Simulation summary

Li4Be3B3 (332) in Im-3m was studied in r2SCAN, where its E_vac − EF equals 2.56 eV.
Within HSE06, AlGeO3 in P-31m is found to have a calculated minimum vertical gap between the valence and conduction bands of 5.04 eV and a calculated SOC-corrected band gap of 5.04 eV.
Within HSE06, CuBe2BS4 in I-4 is found to have a calculated minimum vertical gap between the valence and conduction bands of 3.05 eV.
CoTiTa2O8 in Immm was studied in r2SCAN+U, where its bulk modulus B equals 212 GPa.
Mg8Ni3Mn2O13 in P-1 was studied in r2SCAN+U, where its bulk modulus B equals 175 GPa.
Within r2SCAN, Rh2H in R-3m (remark: the magnetic order is undecided) is found to have a largest atom-resolved magnetic moment of 0.57 μB, a magnetisation μ0M of 0.51 T, a modulus of the electron spin polarization P(EF) of 25 % and an energy by which FM order is favored over the best competing order of 2 meV per magnetic atom.
TiPt6Sn in I4/mmm was studied in isotropic Eliashberg theory in r2SCAN, where its Tc obtained from the isotropic Eliashberg equations with the r²SCAN functional equals 0.0 K.
Within r2SCAN, TiMo3N in P4/nmm is found to have a bulk modulus B of 263 GPa.
Cs2AuIn3Te6 in C2/c was studied in r2SCAN+rVV10, where its density ρ equals 5.52 g cm⁻³, its ΔE vs. competing phases equals 14 meV/atom and its energy of cohesion equals 3.06 eV per atom.
Mn5TiO12 in Cmmm was studied in HSE06, where its density ρ equals 5.11 g cm⁻³ and its ΔE vs. competing phases equals 15 meV/atom.
Within r2SCAN, LiPd3H4 in I4/mmm is found to have a mean atomic volume of 8.3 Å³/atom.
Within r2SCAN+U, TiWO5 in P21/c is found to have a formation enthalpy of -2.64 eV per atom.
LuBeCrO4 in Pnma (temperature: 300) was studied in Boltzmann equation in r2SCAN, where its average phonon linewidth-to-frequency ratio at 300 K from the Boltzmann transport equation with r2SCAN equals 0.87 % and its relative coherence contribution to the lattice thermal conductivity at 300 K (BTE, r2SCAN) equals 1.99 %.
ScS in P63/mmc was studied in r2SCAN, where its density ρ equals 3.55 g cm⁻³, its ΔE vs. competing phases equals 60 meV/atom, its energy of cohesion equals 5.55 eV per atom and its density of states at the Fermi energy equals 0.54 per eV per atom. Experimentally, ScS (Fm-3m) has a density of 3.66 g/cm³ (x-ray).
LuCu in Pnma was studied in r2SCAN+rVV10, where its formation enthalpy equals -0.26 eV per atom.
Within HSE06, RbErHgCl6 in P312 (remark: 4f levels left out) is found to have a calculated VBM–CBM gap of 4.14 eV.
YNi4B in P6/mmm (spin-orbit: if heavy) was studied in phonons alone in r2SCAN, at 300 K, where its phonon contribution to the electrical resistivity at 300 K at the r2SCAN level, with any spin-orbit coupling (SOC) correction included equals 18.23 μΩ-cm and its electron MFP at 300 K (r²SCAN, incl. SOC correction if any) equals 9.5 nm.
Within r2SCAN, CoCuAl3 in P-3m1 is found to have a ρph(300 K) along the best-conducting direction (r2SCAN, SOC-corrected where applicable) of 5.71 μΩ-cm.
Within r2SCAN, Na4Bi2O in P2/m (wavelength: 633, thickness: 10) is found to have a lowest principal plasma energy of 0.02 eV, a median-to-maximum ratio of the plasma frequencies along the three principal axes of 0.73, a spectral width of the transparent region above the lowest plasmon frequency of 0.48 eV, a reflectance R at λ = 633 nm of 62 %, a Q_LSP (−ε′/ε″) at 633 nm of 2.24 and a lightness in CIE L*a*b* colour space of 83.
ZnMnS2 in P-4m2 was studied in HSE06, where its calculated minimum vertical gap between the valence and conduction bands equals 3.56 eV.
Sc2Ti3B10 in P6/mmm was studied in r2SCAN, where its formation enthalpy equals -1.02 eV per atom.
Au2Al3 (01-11) in P-3m1 was studied in r2SCAN+rVV10, where its E_vac − EF equals 4.41 eV.
Within HSE06, SmY2Ta3O12 in P2/c (remark: 4f levels left out) is found to have a calculated VBM–CBM gap of 5.67 eV.
Within Boltzmann equation in the hybrid HSE06, NaNbO2 in P-6m2 (temperature: 300) is found to have an average lattice thermal conductivity at 300 K (HSE06) of 31.6 W m⁻¹ K⁻¹, a HSE06 Boltzmann-transport lattice thermal conductivity κl along the poorest-conducting direction at 300 K of 9.85 W m⁻¹ K⁻¹, a κL anisotropy (max/min) at 300 K from the HSE06 phonon BTE of 4.31, an avg. phonon linewidth/frequency (300 K, BTE, HSE06) of 0.97 % and a ratio of coherences' conductivity κC to total lattice thermal conductivity at 300 K (Boltzmann equation, HSE06) of 0.35 %.
Within r2SCAN+U, VO2 in Pbca is found to have a shear elastic modulus of 96 GPa.
Within r2SCAN, MgNi4H5 in I4/m is found to have a net magnetization of 0.00 μ_B/atom.
Within r2SCAN, Ta2GeSiAs2 in P-4m2 is found to have a mean atomic volume of 16.5 Å³/atom.
Zr3O2 in R-3c was studied in r2SCAN, where its ρ(300 K) for 8 nm × 8 nm wire (r2SCAN, SOC-corrected where applicable) equals 104.6 μΩ-cm, its Drude relaxation time at 300 K (r2SCAN, with any spin-orbit correction) equals 27.6 fs, its r2SCAN Ziman electron-phonon resistivity at 77 K, SOC-corrected where applicable equals 8.61 μΩ-cm, its Drude plasma energy at the r2SCAN level, with any correction for the spin-orbit interaction equals 1.61 eV, its temperature coefficient of the phonon-limited resistivity at 300 K (r2SCAN, with any spin-orbit correction) equals 0.390 % per K and its ρ_max/ρ_min over crystal directions equals 1.38.
Within r2SCAN, Ba8Pb2Sn3Sb3O24 in Pm-3m is found to have a bulk modulus B of 136 GPa.
Within a learned potential, on a structure that the potential relaxed and DFT didn't, OF2 in Aea2 is found to have a volume of the MLFF-optimized structure without DFT optimization of 15.18 Å³/atom, a MLFF formation energy E_form of the MLFF-optimised structure without DFT re-optimisation of 0.033 eV per atom and a machine-learned force field energy above the hull of competing phases (MLFF-optimised geometry, not optimised by DFT) of 81 meV/atom.
ordered In0.875Ga0.125P in F-43m was studied in r2SCAN+rVV10, where its calculated VBM–CBM gap equals 1.02 eV.
LiLuPt3Be13 in Imm2 was studied in r2SCAN, where its density ρ equals 8.15 g cm⁻³, its ΔE vs. competing phases equals 36 meV/atom and its energy of cohesion equals 4.49 eV per atom.